Mg3CdTe4 (space group P-43m), Sn_{Te} center, atomically ordered alloy by DD-RSH-CAM => minimum Sn–Cd interatomic distance in charge state -1 2.72 Å, Sn off-site displacement, q = -1 0.23 Å, minimum Sn–Mg interatomic distance in charge state -2 2.68 Å, Sn off-site displacement, q = -2 0.26 Å